DFT results

A 2D slab of BiSb3Se3Te3 (Cm) (1 layer) was studied in r2SCAN+D4, where its conduction band minimum below the vacuum level equals 4.65 eV.

Within DFT (LDA), a sheet of Sn2SSe (Pmc21) (1 layer) is found to have a conduction band minimum below the vacuum level of 3.61 eV.

Within PBE+D3(BJ), the (010) surface of SnSiO4 (Cmmm) (12.9 Å film) is found to have a conduction band minimum below the vacuum level of 5.70 eV.

The (11-20) surface of KYF4 (R-3m) (10.1 Å film) was studied in PBE0, where its conduction band minimum below the vacuum level equals 0.59 eV.

The (110) surface of galena (lead monosulfide) (8.5 Å film) was studied in DFT-PBEsol, where its conduction band minimum below the vacuum level equals 3.30 eV. Measurements on PbS (Fm-3m) find an electron affinity of 4.6 eV (300 K).

The (11-20) surface of NaSnN (P63mc) (8.3 Å film) was studied in hybrid DFT (HSE06), where its conduction band minimum below the vacuum level equals 2.66 eV.

Within DFT-PBEsol, the (100) surface of ZrO2 (Pca21) (7.9 Å film) is found to have a conduction band minimum below the vacuum level of 3.75 eV. Experimentally, ZrO2 (phase not stated) has an electron affinity of 2.07 eV.

The (100) surface of rutile TiO2 (P42/mnm) (6.9 Å film) was studied in hybrid DFT (HSE06), where its conduction band minimum below the vacuum level equals 5.08 eV. In the lab, TiO2 (rutile, P42/mnm) shows an electron affinity of 4 eV.

The (110) surface of zinc blende aluminium arsenide (8.0 Å film) was studied in DFT-PBE, where its conduction band minimum below the vacuum level equals 4.20 eV. In the lab, AlAs (zincblende, F-43m) shows an electron affinity of 3.5 eV (298 K).

Within DFT (r2SCAN), a 2D slab of boron monoarsenide (BAs) (Fmm2) (1 layer) is found to have a conduction band minimum below the vacuum level of 4.15 eV.

Within RPBE, the (11-20) surface of gallium sesquitelluride (Ga2Te3) (R-3m) (4.1 Å film) is found to have a conduction band minimum below the vacuum level of 3.84 eV.

Within DFT-PBE, the (11-20) surface of Zn5SeTe4 (R3m) (8.5 Å film) is found to have a conduction band minimum below the vacuum level of 3.29 eV.

A 2D slab of platinum ditelluride (PtTe2) was studied in DFT-PBEsol, where its conduction band minimum below the vacuum level equals 4.00 eV.

Within HSE06@PBE, Vac(Se)[0] (next to 3 Bi and 3 Sb) in a sheet of Bi2Sb2Se3Te3 (20-atom cell) is found to have a conduction band minimum below the vacuum level of 4.53 eV.

Within DFT-PBE, the (100) surface of In5As3Sb2 (Imm2) (4.5 Å film) is found to have a conduction band minimum below the vacuum level of 3.70 eV.

Within DFT-PBEsol, the (100) surface of NaGeNO (Pca21) (14.0 Å film) is found to have a conduction band minimum below the vacuum level of 3.23 eV.

A sheet of PAsO4 (Pnma) (1 layer) was studied in PBEsol+D3(BJ), where its conduction band minimum below the vacuum level equals 3.85 eV.

The (010) surface of Mg3Pb2SnSe6 (C2/m) (12.4 Å film) was studied in PBE0@PBE, where its conduction band minimum below the vacuum level equals 2.96 eV.

The (001) surface of β-platinous iodide (6.7 Å film) was studied in DFT (LDA), where its conduction band minimum below the vacuum level equals 5.15 eV.

Within DFT-PBE, the (100) surface of TiCdCu2S4 (I-42m) (13.6 Å film) is found to have a conduction band minimum below the vacuum level of 5.65 eV.

Within hybrid DFT (HSE06), the (001) surface of HfNb2O6 (P42/mnm) (4.5 Å film) is found to have a conduction band minimum below the vacuum level of 2.57 eV.

A 2D slab of HgCdBr4 (C2/m) (2 layers) was studied in r2SCAN+rVV10, where its conduction band minimum below the vacuum level equals 4.90 eV.

A 2D slab of GaIn2Se3 (Cm) (1 layer) was studied in PBE+D3(BJ) (remark: doubtful), where its conduction band minimum below the vacuum level equals 4.27 eV.

Within HSE06@PBE, the (010) surface of cotunnite (plumbous chloride) (Pnma) (4.5 Å film) is found to have a conduction band minimum below the vacuum level of 3.70 eV.